optB86b-vdW run on two WSSe layers sliding from AbA BcB to AbA CaC stacking, the top one Se-W-S and the bottom one S-W-Se from below, biaxially strained by +4%, stacking written from the bottom layer up, anion sites capitalized (remark: not checked against measurements; sensitive to the choice of valence shells) finished: γDW (shear, Frenkel-Kontorova) = 0.859 eV/nm, formation energy of a tensile domain wall within the FK model = 1.361 eV/nm, tensile domain wall width (Frenkel-Kontorova model) = 5.93 nm